When Fe substituting for Ge (site 2 of 2) in SnGe2N4 (Cc) (25% Fe) is calculated with mBJ, the net μ_spin per cell is 4 μB and the highest spin moment of any atom is 3.566 μB.

When Ge-site Ga in ordered Si0.5Ge0.5O2 (Pnc2) (1 in 4) is calculated with r²SCAN+rVV10, the net μ_spin per cell is 1 μB and the highest spin moment of any atom is 0.149 μB.

When Mn substituting for Si in Ge7Si (P3m1) (1 in 4) is calculated with PW91 (remark: doubtful: the moment doesn't fit the electron count, so bands are partly filled on this k-mesh), the net μ_spin per cell is 3.252 μB and the highest spin moment of any atom is 3.597 μB.

When Se-site Br in a sheet of Sb2SeTe2 (under +0.75% of biaxial strain in its plane, 25% Br) is calculated with PBE (remark: doubtful: the moment doesn't fit the electron count, so bands are partly filled on this k-mesh), the net μ_spin per cell is 0.644 μB and the highest spin moment of any atom is 0.101 μB.

We ran PBE on a neutral Hg-on-Te antisite (site 1 of 6) in cadmium mercury zinc telluride (CdHgZn4Te6) (P3m1) (36-atom cell) (remark: doubtful) and found that its net μ_spin per cell is 0.221 μB and its highest spin moment of any atom is 0.013 μB.

We ran r²SCAN on a neutral Cl-site vacancy in rock-salt LiCl (32-atom cell) and found that its net μ_spin per cell is 1 μB and its highest spin moment of any atom is 0.008 μB.

When a neutral In-site vacancy in ordered In0.25Ga0.75N (P3m1) (32-atom cell) is calculated with LDA (remark: doubtful: the moment doesn't fit the electron count, so bands are partly filled on this k-mesh), the net μ_spin per cell is 1.453 μB and the highest spin moment of any atom is 0.507 μB.

We ran LDA on a neutral native S interstitial in ordered MoS0.5Te1.5 (P3m1) (24-atom cell) and found that its net μ_spin per cell is 0.001 μB and its highest spin moment of any atom is 0.000 μB.